{"compound": "ThNAt", "space_group": "No. 129", "system": "two-dimensional structure, 1-layer slab", "method": "rVV10", "ionization potential [eV]": 5.76}
{"compound": "Cs2AuCuTeSe", "space_group": "No. 1", "method": "HSE06", "bulk modulus [GPa]": 12}
{"compound": "Nb2O2F3", "space_group": "No. 15", "system": "(001) surface plane, 8.1 Å thick", "method": "HSE06", "calculated band gap [eV]": 0.00}
{"compound": "TiTa8", "space_group": "No. 139", "system": "(100) surface plane, 9.8 Å thick", "method": "r²SCAN", "mean distance to the nearest neighbour [Å]": 2.771, "distance between the film's outermost nuclei [Å]": 7.855, "shortest distance between two atoms [Å]": 2.725}
{"compound": "ZrVSnSe6", "space_group": "No. 8", "method": "r2SCAN+D3(BJ)", "energy of formation [eV per atom]": -0.88}
{"compound": "Rb2AgTaS4", "space_group": "Fddd", "system": "(010) surface, 10.1 Å film", "method": "HSEsol", "calculated band gap [eV]": 2.62}
{"compound": "Rh3Sn7", "space_group": "No. 229", "system": "neutral vacancy on the tin sublattice (V_Sn) (4-fold site), 40-atom supercell, Rh-rich conditions", "method": "r2SCAN+D3(BJ)-ATM", "remark": "doubtful", "defect formation energy [eV]": 0.18}
{"compound": "Ba2CaAl2P4", "space_group": "No. 12", "system": "strontium replacing barium (Sr_Ba), 8.33% Sr doping", "method": "GGA-PBEsol", "calculated widest gap near the Fermi level [eV]": 0.248, "calculated gap between filled and empty levels [eV]": 0.248}
{"compound": "Pb4SSe3", "space_group": "No. 25", "system": "neutral native selenium interstitial (Se_i), 32 atoms per supercell, pure elements as reference", "method": "r2SCAN+rVV10", "defect formation energy [eV]": 1.80}
{"compound": "tetragonal TlS", "space_group": "I4/mcm", "system": "(100) surface, 11.5 Å film", "method": "HSE06", "ionization potential [eV]": 6.15}
{"compound": "SbSe2", "space_group": "No. 12", "system": "two-dimensional structure, 1-layer slab", "method": "HSE06+D3", "mean distance to the nearest neighbour [Å]": 2.489, "height between the outermost atoms [Å]": 3.167, "lattice constant a [Å]": 4.061, "lattice constant b [Å]": 15.65}
{"compound": "zinc blende magnesium telluride", "system": "silver replacing magnesium (Ag_Mg), 1-in-27 replacement", "method": "r2SCAN+D3(BJ)", "net spin moment of the cell [μB]": 1, "largest spin moment on one atom [μB]": 0.119}
{"compound": "CaMg5As4", "space_group": "No. 164", "system": "(11-20) surface plane, 6.4 Å thick", "method": "PET-OMAD-S (machine-learned potential)", "surface energy [J/m²]": 0.85}
{"compound": "BaFe2Si2", "space_group": "No. 139", "system": "(101) surface plane, 15.2 Å thick", "method": "r²SCAN", "distance between the film's outermost nuclei [Å]": 13.71}
{"compound": "InSbSeTe2", "space_group": "No. 166", "method": "SevenNet-l3i5+D3(BJ) (machine-learned potential)", "energy of formation [eV per atom]": -0.27}
{"compound": "PdF2", "space_group": "Pa-3", "method": "rMS-RPBEl", "density of states within about 0.4 eV of the Fermi level [states/eV per atom]": 0.720}
{"compound": "Nb6Mo6Pb2SiGe", "space_group": "No. 146", "method": "r2SCAN+SOC", "remark": "doubtful: it includes the strain energy of another functional's geometry", "energy of mixing from Nb3Mo3PbGe and Nb3Mo3PbSi in the R3 structure [meV/atom]": -0.825}
{"compound": "MnCoTe2", "space_group": "No. 115", "method": "rVV10", "remark": "doubtful", "bulk modulus [GPa]": 15}
{"compound": "Ca2Cu2Sn", "space_group": "No. 15", "system": "(010) surface plane, 11.2 Å thick", "method": "r²SCAN", "mean distance to the nearest neighbour [Å]": 2.695, "distance between the film's outermost nuclei [Å]": 9.579, "shortest distance between two atoms [Å]": 2.392}
{"compound": "BaAg2SiSe2Te2", "space_group": "No. 42", "system": "(110) surface plane, 14.5 Å thick", "method": "HSE06", "calculated band gap [eV]": 1.93}
{"compound": "Cd7HgS8", "space_group": "No. 156", "method": "r²SCAN", "lattice constant a [Å]": 4.168, "lattice constant c [Å]": 27.09}
{"compound": "HgZnSSe", "space_group": "Pm", "system": "(010) surface, 6.0 Å film", "method": "r2SCAN+SOC", "remark": "doubtful: it includes the strain energy of another functional's geometry", "surface energy [J/m²]": 0.29}
{"compound": "LaY2ScIn4", "space_group": "No. 166", "method": "HSE06", "density of states within about 0.2 eV of the Fermi level [states/eV per atom]": 0.484}
{"compound": "GaAl3N3Sb", "space_group": "P3m1", "system": "sheet, 2 layers", "method": "HISS+SOC", "calculated band gap [eV]": 0.00}
{"compound": "VCr3", "space_group": "No. 123", "system": "neutral vacancy on the chromium sublattice (v_Cr) (next to 8 Cr), 32-atom supercell, Cr-rich conditions", "method": "r2SCAN+rVV10", "defect formation energy [eV]": 4.05}
{"compound": "Rh6BSn4", "space_group": "No. 194", "system": "neutral vacancy on the rhodium sublattice (V_Rh), 44 atoms per supercell, pure elements as reference", "method": "PET-OMat-S (machine-learned potential)", "defect formation energy [eV]": 1.13}
{"compound": "WMoPt4", "space_group": "P4/mmm", "system": "(110) surface, 5.8 Å film", "method": "rev-vdW-DF2", "remark": "doubtful: it includes the strain energy of another functional's geometry", "surface energy [J/m²]": 2.89}
{"compound": "Sn2TiO4", "space_group": "No. 135", "method": "r²SCAN", "energy of formation [eV per atom]": -2.21}
{"compound": "TaNb7AsP7", "space_group": "No. 3", "system": "neutral vacancy on the niobium sublattice (V_Nb) (site 5 of 5), 32-site supercell", "method": "HSE06", "density of states within about 0.4 eV of the Fermi level [states/eV per atom]": 0.303}
{"compound": "Ta5Ru", "space_group": "Cmmm", "system": "(010) surface, 6.8 Å film", "method": "LDA", "remark": "doubtful: it includes the strain energy of another functional's geometry", "surface energy [J/m²]": 3.30}
{"compound": "La3Ga4", "space_group": "No. 71", "method": "HSE06", "elastic Debye temperature [K]": 269.6}
{"compound": "baddeleyite-type hafnia", "system": "indium replacing hafnium (In_Hf), 1-in-8 replacement", "method": "r²SCAN", "lattice constant a [Å]": 5.173, "lattice constant b [Å]": 5.177, "lattice constant c [Å]": 5.306, "mean distance from the doped site to its 7 nearest neighbours [Å]": 2.223, "change in volume per atom [%]": 1.234}